Computed values

MACE-MPA-0 (machine-learned potential) predicts that CoAgInSe3 (Cm) (remark: not the ground state) has a lowest optical phonon at the zone centre (negative if imaginary) of 34.65 cm⁻¹.
DFT (PBEsol) predicts that LaTi2PdRh (I4mm) has a lowest optical phonon at the zone centre (negative if imaginary) of 103.0 cm⁻¹.